DFT results

When MgHgSi2Sb4 [I-4] is calculated with LDA, the volume per atom is 29.2 Å³/atom.
When YIr₂Zn intermetallic [R3m] is calculated with HISS, the volume per atom is 18.8 Å³/atom.
When Ti₆IrBi intermetallic [Pm3̄] (ε_biax = +1.5% in the (001) plane) is calculated with PET-OMat-S (machine-learned potential), the volume per atom is 17.4 Å³/atom.
When the sodium gallium arsenide NaGaAs [C2/m] (ε_biax = -3% in the (001) plane) is calculated with r2SCAN, the volume per atom is 22.4 Å³/atom.